SnGeTe$_{2}$ (Pmn2$_{1}$), +1.6% biaxial strain in the (010) plane by DFT (PBE) -> calculated E$_{g}$ 0.43 eV
CoNi$_{2}$Si$_{6}$ (P$\bar{3}$m1), +1.2% uniaxial strain along [0001] by DFT (PBEsol) -> calculated E$_{g}$ 0.00 eV
Al$_{2}$Se$_{3}$ (R3), +1.5% biaxial strain in the (0001) plane by DFT (r2SCAN) -> calculated E$_{g}$ 1.39 eV; vs expt.: unstrained Al2Se3 (α): band gap 3.1 eV
MgCdZn$_{2}$O$_{4}$ (P4mm) by DFT (LDA) -> calculated E$_{g}$ 0.34 eV